{"formula": "disilicon dinitride oxide", "case": "recoil event initiated on the silicon sublattice, sinoite structure (c < b < a), 3 N and 1 O neighbours, 200-atom cell, 0 K, knock-on about 3° from [001], 12° from a bonded-neighbour direction, line of flight 0.2 Å from the Si atom 4.8 Å ahead, one 22.6 eV recoil event", "xc": "r2SCAN molecular dynamics", "d_min(O–Si) reached in the cell [angstrom]": 1.46, "minimum Si–Si distance reached in the cell [angstrom]": 2.38}